| compound | space group | system | method | result |
|---|---|---|---|---|
| tetragonal MgLaPd2Zn | I-4m2, tetragonal | - | SOGGA | average DOS within approximately ±0.2 eV of the Fermi level 0.493 states/eV per atom |
| VPdNi6 | P4/mmm | neutral Ni-on-Pd antisite, 32-atom cell | optPBE-vdW | average DOS within approximately ±0.4 eV of the Fermi level 1.425 states/eV per atom; near-EF spin polarization -4.82 %; total spin magnetic moment of the cell 1.076 μB; maximum local spin moment 0.133 μB |